Computed values

Formula  System  Theory  Remark  Reaction energy per added molecule (on going from 2.42 to 2.90 per nm², negative if favourable) [eV]  Reaction energy per added molecule (on going from 2.90 to 3.63 per nm², negative if favourable) [eV]
unmodified aluminum (111)  ordered monolayer of the phosphonic acid C10H6F17O3P (R-PO(OH)2 → RPO3* + H2, R = 1H,1H,2H,2H-perfluorodecyl)  optB88-vdW on rev-vdW-DF2 geometries  not checked against measurements; a thicker slab binds a little more weakly; a small difference, which magnifies errors  -5.5  -4.5